{"compound": "bare, distorted (100) surface of cubic TaN", "system": "surface Ta atom (bonded to 5 N, and to O of the adsorbate; 0.6 Å below the adsorbate-free surface's top heavy atom) beside reacted acetic acid (split into C2H3O (on Ta) and OH (on Ta)), at a coverage of 0.65/nm²", "method": "r²SCAN ΔSCF on r²SCAN+rVV10 geometries", "remark": "its lab check passed, but had no case like this; the thin slab distorts; the surface is metastable, as it has a lower form; the slab is probably too thin, so it may be 0.4 eV off; other products may be lower", "binding energy offset of the tantalum 4f7/2 photoemission peak from the substrate's own peak [eV]": -0.14, "initial-state contribution to the Ta 4f7/2 core-level shift relative to the substrate peak [eV]": -0.19, "final-state relaxation term in BE(Ta 4f7/2) − BE(substrate Ta 4f7/2) [eV]": 0.05}